## LaScS3 (Pnma)
r2SCAN meta-GGA results
total magnetic moment per atom: 0.00 μB/atom

## LiBeB2N3 (C2)
DFT (PBE) results
total magnetic moment per atom: 0.00 μB/atom

## Hf2CoCuSn2 (P-42c)
r2SCAN meta-GGA results
total magnetic moment per atom: 0.00 μB/atom

## Sc5Pt4Si6 (Immm)
r2SCAN meta-GGA results
total magnetic moment per atom: 0.00 μB/atom

## Mg7Pt2C (I4/mmm)
r2SCAN meta-GGA results
total magnetic moment per atom: 0.00 μB/atom

## Rb2LiCuI4 (I-42m)
r2SCAN meta-GGA results
total magnetic moment per atom: 0.00 μB/atom

## SbIO6 (R3)
r²SCAN+rVV10 results
total magnetic moment per atom: 0.00 μB/atom

## Cu2Ta3S6 (Cmcm)
optB86b-vdW results
total magnetic moment per atom: 0.00 μB/atom

## LuCu3(BO3)2 (R-3)
r2SCAN meta-GGA results
total magnetic moment per atom: 0.00 μB/atom

## Ag2MgI4 (I-42m)
r²SCAN+rVV10 results
total magnetic moment per atom: 0.00 μB/atom

## LiLuPd2 (Fm-3m)
DFT (PBEsol) results
total magnetic moment per atom: 0.00 μB/atom

## ZrNiBe (P6_3/mmc)
r2SCAN meta-GGA results
total magnetic moment per atom: 0.00 μB/atom